[r2SCAN] amorphous mixed oxide of indium, gallium and zinc in the atomic proportions 2:1:2, Ga atom (with a share of the trapped electrons; neighbours O at 1.86, 1.90 and 1.93 Å; nearest metal Ga at 2.39 Å; 2.55 Å from the defect) at interstitial H (charge -1; as a hydroxyl; nearest metals Ga at 2.3 Å, Ga at 2.5 Å, Ga at 2.6 Å, Zn at 2.6 Å and In at 2.6 Å) (remark: not checked against measurements; a learned potential made the glass; metals trap two of the electrons, and in HSE06 such forms are almost never as stable as charge +1; includes a lasting rearrangement of the glass; without the cell's charged background, about 0.2 eV higher per unit of positive charge; with the core hole its sign may differ): Ga 1s binding energy shift in the initial-state approximation, relative to the Ga mean in the pristine film = 0.23 eV, initial-state ΔBE(Ga 1s) vs. the same atom without the defect = 0.12 eV
[r2SCAN] amorphous In-Ga-Zn oxide (In:Ga:Zn = 1:3:6), Ga atom (neighbours O at 1.80, 1.80 and 1.81 Å; H at 1.67 Å; nearest metal Ga at 3.05 Å; 1.67 Å from the defect) at an O vacancy holding two H (charge 0; as two H on metals; the missing O was bonded to 2 Ga and 1 Zn; nearest metals Ga at 1.8 Å, Ga at 1.9 Å, Zn at 2.5 Å, Ga at 2.6 Å and Zn at 3.2 Å) (remark: not checked against measurements; a learned potential made the glass; with the core hole its sign may differ): Ga 1s binding energy shift in the initial-state approximation, relative to the Ga mean in the pristine film = 0.28 eV, initial-state ΔBE(Ga 1s) vs. the same atom without the defect = 0.75 eV
[r2SCAN] amorphous mixed oxide of indium, gallium and zinc in the atomic proportions 1:4:1, Ga atom (bonded to 4 O; to 5 O without the defect; 3.23 Å from the defect) at interstitial H (charge -1; as H on metal; nearest metals Ga at 1.7 Å, Zn at 1.9 Å, Ga at 2.5 Å, Ga at 2.6 Å and Ga at 3.2 Å) (remark: not checked against measurements; a learned potential made the glass; usually not the lowest form at this charge; without the cell's charged background, about 0.2 eV higher per unit of positive charge; with the core hole its sign may differ): Ga 1s binding energy shift in the initial-state approximation, relative to the Ga mean in the pristine film = 0.11 eV, initial-state ΔBE(Ga 1s) vs. the same atom without the defect = 0.13 eV
[r2SCAN] amorphous mixed oxide of indium, gallium and zinc in the atomic proportions 2:1:3, Ga atom (bonded to 5 O; 3.69 Å from the defect) at interstitial H (charge -1; as H on metal; nearest metals Ga at 1.6 Å, In at 2.1 Å, In at 2.9 Å, Zn at 3.4 Å and Ga at 3.7 Å) (remark: not checked against measurements; a learned potential made the glass; usually not the lowest form at this charge; includes a lasting rearrangement of the glass; without the cell's charged background, about 0.2 eV higher per unit of positive charge; with the core hole its sign may differ): Ga 1s binding energy shift in the initial-state approximation, relative to the Ga mean in the pristine film = -0.12 eV, initial-state ΔBE(Ga 1s) vs. the same atom without the defect = -0.23 eV
[r2SCAN] amorphous mixed oxide of indium, gallium and zinc in the atomic proportions 2:3:1, Ga atom (bonded to 4 O; 3.39 Å from the defect) at interstitial H (charge -1; as a hydroxyl; nearest metals Ga at 2.6 Å, Ga at 2.6 Å, Ga at 2.8 Å, Ga at 3.4 Å and Zn at 3.4 Å) (remark: not checked against measurements; a learned potential made the glass; it may ionize in a larger cell; metals trap two of the electrons, and in HSE06 such forms are almost never as stable as charge +1; without the cell's charged background, about 0.2 eV higher per unit of positive charge; with the core hole its sign may differ): Ga 1s binding energy shift in the initial-state approximation, relative to the Ga mean in the pristine film = -0.05 eV, initial-state ΔBE(Ga 1s) vs. the same atom without the defect = 0.14 eV
[r2SCAN] amorphous Ga2O3, Ga atom (with a share of the trapped electrons; neighbours O at 1.88, 1.94 and 1.94 Å; nearest metal Ga at 2.41 Å; 3.41 Å from the defect) at interstitial H (charge -1; as a hydroxyl; nearest metals Ga at 2.4 Å, Ga at 2.5 Å, Ga at 2.7 Å, Ga at 3.3 Å and Ga at 3.3 Å) (remark: not checked against measurements; a learned potential made the glass; metals trap two of the electrons; includes a lasting rearrangement of the glass; without the cell's charged background, about 0.2 eV higher per unit of positive charge; with the core hole its sign may differ): Ga 1s binding energy shift in the initial-state approximation, relative to the Ga mean in the pristine film = -0.35 eV, initial-state ΔBE(Ga 1s) vs. the same atom without the defect = -0.19 eV
[r2SCAN] Ga-Zn-O in the amorphous phase (Ga:Zn at. ratio 1:1), Ga atom (bonded to 4 O; 3.34 Å from the defect) at an O vacancy (charge 0; the missing O was bonded to 2 Ga and 1 Zn; nearest metals Zn at 1.5 Å, Ga at 1.6 Å, Ga at 2.5 Å, Zn at 3.0 Å and Ga at 3.3 Å) (remark: not checked against measurements; a learned potential made the glass; with the core hole its sign may differ): Ga 1s binding energy shift in the initial-state approximation, relative to the Ga mean in the pristine film = -0.40 eV, initial-state ΔBE(Ga 1s) vs. the same atom without the defect = -0.08 eV
[r2SCAN] amorphous InGaZnO4, Ga atom (bonded to 4 O; 3.26 Å from the defect) at interstitial H (charge -1; as H on metal; nearest metals Ga at 1.7 Å, Zn at 1.7 Å, Zn at 2.7 Å, Ga at 3.3 Å and Ga at 3.3 Å) (remark: not checked against measurements; a learned potential made the glass; usually not the lowest form at this charge; includes a lasting rearrangement of the glass; without the cell's charged background, about 0.2 eV higher per unit of positive charge; with the core hole its sign may differ): Ga 1s binding energy shift in the initial-state approximation, relative to the Ga mean in the pristine film = -0.17 eV, initial-state ΔBE(Ga 1s) vs. the same atom without the defect = -0.07 eV
[r2SCAN] amorphous mixed oxide of indium, gallium and zinc in the atomic proportions 1:2:1, Ga atom (bonded to 5 O; 3.56 Å from the defect) at interstitial H (charge +1; as a hydroxyl; nearest metals Ga at 2.3 Å, In at 2.6 Å, Ga at 2.8 Å, Ga at 2.8 Å and Ga at 2.9 Å) (remark: not checked against measurements; a learned potential made the glass; without the cell's charged background, about 0.2 eV higher per unit of positive charge; with the core hole its sign may differ): Ga 1s binding energy shift in the initial-state approximation, relative to the Ga mean in the pristine film = 0.24 eV, initial-state ΔBE(Ga 1s) vs. the same atom without the defect = 0.01 eV
[r2SCAN] Ga-Zn-O in the amorphous phase (Ga:Zn at. ratio 5:1), Ga atom (bonded to 4 O; 2.72 Å from the defect) at interstitial H (charge -1; as a hydroxyl; nearest metals Ga at 2.5 Å, Zn at 2.5 Å, Ga at 2.6 Å, Ga at 2.7 Å and Ga at 2.9 Å) (remark: not checked against measurements; a learned potential made the glass; metals trap two of the electrons; without the cell's charged background, about 0.2 eV higher per unit of positive charge; with the core hole its sign may differ): Ga 1s binding energy shift in the initial-state approximation, relative to the Ga mean in the pristine film = 0.23 eV, initial-state ΔBE(Ga 1s) vs. the same atom without the defect = 0.18 eV
[r2SCAN] amorphous In-Ga oxide (In:Ga = 2:1), Ga atom (bonded to 4 O; 3.04 Å from the defect) at interstitial H (charge -1; as H on metal; nearest metals In at 1.8 Å, Ga at 2.5 Å, Ga at 2.8 Å, Ga at 2.9 Å and Ga at 3.0 Å) (remark: not checked against measurements; a learned potential made the glass; usually not the lowest form at this charge; includes a lasting rearrangement of the glass; without the cell's charged background, about 0.2 eV higher per unit of positive charge; with the core hole its sign may differ): Ga 1s binding energy shift in the initial-state approximation, relative to the Ga mean in the pristine film = 0.55 eV, initial-state ΔBE(Ga 1s) vs. the same atom without the defect = 0.16 eV
[r2SCAN] In-Ga-O in the amorphous phase (In:Ga at. ratio 1:2), Ga atom (bonded to 4 O; to 5 O without the defect; 2.61 Å from the defect) at interstitial H (charge -1; as a hydroxyl; nearest metals Ga at 2.4 Å, Ga at 2.5 Å, Ga at 2.6 Å, Ga at 2.6 Å and In at 2.8 Å) (remark: not checked against measurements; a learned potential made the glass; metals trap two of the electrons, and in HSE06 such forms are almost never as stable as charge +1; includes a lasting rearrangement of the glass; without the cell's charged background, about 0.2 eV higher per unit of positive charge; with the core hole its sign may differ): Ga 1s binding energy shift in the initial-state approximation, relative to the Ga mean in the pristine film = 0.14 eV, initial-state ΔBE(Ga 1s) vs. the same atom without the defect = 0.04 eV
[r2SCAN] Ga-Zn-O in the amorphous phase (Ga:Zn at. ratio 2:1), Ga atom (with a share of the trapped electrons; neighbours O at 1.91, 1.94, 1.96 and 2.05 Å; nearest metal Zn at 2.59 Å; 1.55 Å from the defect) at an O vacancy (charge 0; the missing O was bonded to 2 Ga and 1 Zn; nearest metals Zn at 1.5 Å, Ga at 1.6 Å, Ga at 1.8 Å, Ga at 3.1 Å and Ga at 3.3 Å) (remark: not checked against measurements; a learned potential made the glass; with the core hole its sign may differ): Ga 1s binding energy shift in the initial-state approximation, relative to the Ga mean in the pristine film = 0.01 eV, initial-state ΔBE(Ga 1s) vs. the same atom without the defect = 0.16 eV
[r2SCAN] amorphous mixed oxide of indium, gallium and zinc in the atomic proportions 1:3:2, Ga atom (bonded to 4 O; to 5 O without the defect; 2.38 Å from the defect) at an O vacancy holding one H (charge -1; as H on metal; the missing O was bonded to 2 Ga and 2 Zn; nearest metals Ga at 1.8 Å, Zn at 2.2 Å, Ga at 2.4 Å, Zn at 3.3 Å and Ga at 3.6 Å) (remark: not checked against measurements; a learned potential made the glass; metals trap two of the electrons, and in HSE06 such forms are almost never as stable as charge +1; without the cell's charged background, about 0.2 eV higher per unit of positive charge; with the core hole its sign may differ): Ga 1s binding energy shift in the initial-state approximation, relative to the Ga mean in the pristine film = 0.09 eV, initial-state ΔBE(Ga 1s) vs. the same atom without the defect = 0.07 eV
[r2SCAN] In-Ga-O in the amorphous phase (In:Ga at. ratio 1:5), Ga atom (bonded to 4 O; to 5 O without the defect; 3.06 Å from the defect) at an O vacancy (charge +2; the missing O was bonded to 1 In and 2 Ga; nearest metals Ga at 2.1 Å, Ga at 2.3 Å, In at 2.4 Å, Ga at 3.1 Å and Ga at 3.2 Å) (remark: not checked against measurements; a learned potential made the glass; includes a lasting rearrangement of the glass; without the cell's charged background, about 0.2 eV higher per unit of positive charge; with the core hole its sign may differ): Ga 1s binding energy shift in the initial-state approximation, relative to the Ga mean in the pristine film = 0.17 eV, initial-state ΔBE(Ga 1s) vs. the same atom without the defect = -0.07 eV
[r2SCAN] amorphous mixed oxide of indium, gallium and zinc in the atomic proportions 1:1:2, Ga atom (bonded to 4 O; 3.00 Å from the defect) at interstitial H (charge -1; as H on metal; nearest metals Zn at 1.6 Å, In at 1.9 Å, Ga at 2.5 Å, Ga at 3.0 Å and Ga at 3.4 Å) (remark: not checked against measurements; a learned potential made the glass; usually not the lowest form at this charge; includes a lasting rearrangement of the glass; without the cell's charged background, about 0.2 eV higher per unit of positive charge; with the core hole its sign may differ): Ga 1s binding energy shift in the initial-state approximation, relative to the Ga mean in the pristine film = -0.26 eV, initial-state ΔBE(Ga 1s) vs. the same atom without the defect = -0.09 eV
[r2SCAN] amorphous mixed oxide of indium, gallium and zinc in the atomic proportions 3:1:1, Ga atom (bonded to 5 O; 2.43 Å from the defect) at interstitial H (charge -1; as a hydroxyl; nearest metals Ga at 2.4 Å, In at 2.5 Å, In at 2.6 Å, Ga at 2.9 Å and In at 3.1 Å) (remark: not checked against measurements; a learned potential made the glass; it may ionize in a larger cell; metals trap two of the electrons, and in HSE06 such forms are almost never as stable as charge +1; includes a lasting rearrangement of the glass; without the cell's charged background, about 0.2 eV higher per unit of positive charge; with the core hole its sign may differ): Ga 1s binding energy shift in the initial-state approximation, relative to the Ga mean in the pristine film = 0.48 eV, initial-state ΔBE(Ga 1s) vs. the same atom without the defect = 0.38 eV
[r2SCAN] amorphous Ga-Zn oxide (Ga:Zn = 1:5), Ga atom (bonded to 4 O; 3.71 Å from the defect) at interstitial H (charge -1; as a hydroxyl; nearest metals Zn at 2.5 Å, Zn at 2.5 Å, Zn at 2.8 Å, Zn at 2.9 Å and Ga at 3.0 Å) (remark: not checked against measurements; a learned potential made the glass; metals trap two of the electrons, and in HSE06 such forms are almost never as stable as charge +1; includes a lasting rearrangement of the glass; without the cell's charged background, about 0.2 eV higher per unit of positive charge; with the core hole its sign may differ): Ga 1s binding energy shift in the initial-state approximation, relative to the Ga mean in the pristine film = -0.08 eV, initial-state ΔBE(Ga 1s) vs. the same atom without the defect = 0.14 eV
[r2SCAN] amorphous mixed oxide of indium, gallium and zinc in the atomic proportions 3:2:1, Ga atom (bonded to 5 O; 4.00 Å from the defect) at an O vacancy (charge 0; the missing O was bonded to 1 In, 1 Ga and 1 Zn; nearest metals Zn at 2.1 Å, In at 2.3 Å, Ga at 2.5 Å, Ga at 2.6 Å and Zn at 3.2 Å) (remark: not checked against measurements; a learned potential made the glass; with the core hole its sign may differ): Ga 1s binding energy shift in the initial-state approximation, relative to the Ga mean in the pristine film = -0.03 eV, initial-state ΔBE(Ga 1s) vs. the same atom without the defect = -0.04 eV
[r2SCAN] amorphous In-Ga oxide (In:Ga = 3:1), Ga atom (bonded to 4 O; 3.64 Å from the defect) at an O vacancy (charge +2; the missing O was bonded to 3 In; nearest metals In at 2.2 Å, In at 2.3 Å, In at 2.4 Å, Ga at 3.6 Å and Ga at 3.8 Å) (remark: not checked against measurements; a learned potential made the glass; includes a lasting rearrangement of the glass; without the cell's charged background, about 0.2 eV higher per unit of positive charge; with the core hole its sign may differ): Ga 1s binding energy shift in the initial-state approximation, relative to the Ga mean in the pristine film = -0.18 eV, initial-state ΔBE(Ga 1s) vs. the same atom without the defect = 0.12 eV
[r2SCAN] amorphous mixed oxide of indium, gallium and zinc in the atomic proportions 2:2:1, Ga atom (bonded to 4 O; 2.77 Å from the defect) at interstitial H (charge -1; as a hydroxyl; nearest metals In at 2.6 Å, Ga at 2.7 Å, In at 2.8 Å, Ga at 2.8 Å and In at 2.8 Å) (remark: not checked against measurements; a learned potential made the glass; metals trap two of the electrons, and in HSE06 such forms are almost never as stable as charge +1; includes a lasting rearrangement of the glass; without the cell's charged background, about 0.2 eV higher per unit of positive charge; with the core hole its sign may differ): Ga 1s binding energy shift in the initial-state approximation, relative to the Ga mean in the pristine film = 0.10 eV, initial-state ΔBE(Ga 1s) vs. the same atom without the defect = 0.02 eV